Calculated properties

amorphous In-Ga-Zn oxide (In:Ga:Zn = 3:1:2), In atom (bonded to 5 O; 3.94 Å from the defect) at interstitial H (charge +1; as a hydroxyl; nearest metals Zn at 2.3 Å, Zn at 2.5 Å, Zn at 2.5 Å, In at 2.6 Å and In at 2.7 Å) | DFT-r2SCAN (remark: not checked against measurements; a learned potential made the glass; without the cell's charged background, about 0.2 eV higher per unit of positive charge; with the core hole its sign may differ) | initial-state chemical shift of the In 1s binding energy from its mean in the defect-free film 0.20 eV | defect-induced initial-state shift in the In 1s binding energy of the same atom -0.13 eV
a-InGaZnO (In:Ga:Zn = 5:1:3), In atom (bonded to 6 O; 3.17 Å from the defect) at an O vacancy holding two H (charge +2; as one H on metal and a hydroxyl; the missing O was bonded to 2 In and 1 Zn; nearest metals In at 2.0 Å, In at 2.1 Å, Zn at 2.3 Å, In at 3.2 Å and Zn at 3.3 Å) | DFT-r2SCAN (remark: not checked against measurements; a learned potential made the glass; without the cell's charged background, about 0.2 eV higher per unit of positive charge; with the core hole its sign may differ) | initial-state chemical shift of the In 1s binding energy from its mean in the defect-free film 0.01 eV | defect-induced initial-state shift in the In 1s binding energy of the same atom 0.08 eV